formula & space group & theory & remark & result & measured \\
\hline
Co$_{2}$Ni$_{4}$Pt$_{3}$ & #12 & r2SCAN+rVV10 & - & cell volume per atom 12.4 Å3/atom & - \\
SrMgNBr & #166 & r2SCAN & without LO-TO splitting & highest optical phonon frequency at Γ 513 cm⁻¹ & - \\
ilmenite MgSnO$_{3}$ & - & LDA & - & theoretical band gap E$_{g}$ 2.86 eV & MgSnO3 (phase not stated): optical gap 3.38 eV (film, direct allowed, spray-deposited from 1:1 Mg:Sn solution, annealed at 500 C, Tauc plot) \\
Rb2TlNO4 & Imm2 & PBEsol & - & E$_{f}$ -0.84 eV per atom & - \\